Formula & Symmetry & Theory & K$_{0}$ [GPa] \\
\hline
lithium bismuth antimonide (Li$_{9}$Bi$_{2}$Sb) & Immm & PET-OMAD-S (machine-learned potential) & 29 \\
Cu2InAlSe3S & P1 & HISS & 68 \\
Zr4PdPt3Ge4 & P-43m & GGA-PBEsol & 155 \\
tantalum vanadium molybdenum sulfide (TaVMoS$_{6}$) & P3m1 & rVV10 & 54 \\
cadmium tin selenide (CdSn$_{4}$Se$_{5}$) & I4/m & SevenNet-l3i5 (machine-learned potential) & 49 \\
LaHf2Ga2 & I4/mmm & PET-OMat-S (machine-learned potential) & 75 \\
ordered Zr$_{0.5}$Ti$_{0.5}$Zn$_{5}$ & C2/m & GGA-PBEsol & 105 \\
niobium carbide (Nb$_{3}$C) & Cmcm & GGA-PBEsol & 230 \\
intermetallic Ti$_{3}$Ir$_{2}$NiAl$_{3}$ & P-62m & GGA-PBEsol & 183 \\
lutetium scandium silicide (LuScSi) & I4/mmm & r2SCAN meta-GGA & 82 \\
intermetallic CaZr$_{2}$Co$_{2}$ & I4/mmm & HSE06 hybrid DFT & 98 \\
intermetallic TaNiGa & F-43m & GGA-PBEsol & 184 \\
ordered Mg$_{0.5}$Cd$_{0.5}$SiSb$_{2}$ & I-4 & Hartree-Fock & 52 \\
intermetallic MoRh & P-6m2 & GGA-PBEsol & 291 \\
intermetallic TiPd$_{3}$Zn$_{2}$ & P4/mmm & GGA-PBEsol & 168 \\
intermetallic TiNi$_{2}$ & Fd-3m & HSE06 hybrid DFT & 202 \\